Within r2SCAN meta-GGA, LuGaO₃ (P6₃cm, hexagonal) (temperature: 300) is found to have a κL,c(300 K) from DFT (r2SCAN) + phonon BTE of 16.88 W/(m K).
Within r2SCAN meta-GGA, GaGeCN (P3m1, trigonal) (temperature: 300) is found to have a κL,c(300 K) from DFT (r2SCAN) + phonon BTE of 163.11 W/(m K).